formula; case; functional; remark; quadrupole coupling C_Q of ¹⁷O [MHz]; field-gradient asymmetry η
a-InGaZnO4 at a low density of 5.53 g/cm³; "O atom (bonded to 2 In and 3 Zn; 3.54 Å from the defect) at an O vacancy holding one H (charge -1; as H on metal; the missing O was bonded to 1 In, 1 Ga and 1 Zn; nearest metals Ga at 1.8 Å, Zn at 1.9 Å, In at 2.6 Å, Ga at 2.8 Å and Ga at 3.4 Å)"; DFT-r2SCAN; "such values missed their lab check; a learned potential made the glass; metals trap two of the electrons, and in HSE06 such forms are almost never as stable as charge +1"; -1.40; 0.47